DFT results

Within r2SCAN+U, Ca2Mo3O8 (P63mc) is found to have an incompressibility of 122 GPa.
SrPd4O8 (R-3m) was studied in r2SCAN, where its incompressibility equals 84 GPa.
Within r2SCAN+U, NiAsO2 (R-3m) is found to have an incompressibility of 147 GPa.
Within r2SCAN, HoCo4B (P6/mmm) is found to have an incompressibility of 171 GPa.
IrGe (Pnma) was studied in r2SCAN, where its incompressibility equals 186 GPa.
Within r2SCAN, Ru9Al3B8 (P-62m) is found to have an incompressibility of 286 GPa.
Within r2SCAN, CrMnB (Fddd) is found to have an incompressibility of 212 GPa.
Ca2Pt4ZnGa3 (P-4m2) was studied in r2SCAN, where its incompressibility equals 118 GPa.
Mn5Si (Amm2) was studied in r2SCAN, where its incompressibility equals 94 GPa.
Within r2SCAN, PdZn2Al6 (Immm) is found to have an incompressibility of 93 GPa.
Within r2SCAN+rVV10, Sr2RhAl (R3m) is found to have an incompressibility of 29 GPa.
Within r2SCAN+rVV10, C12H12Cl2CoN2 (P-1) is found to have an incompressibility of 16 GPa.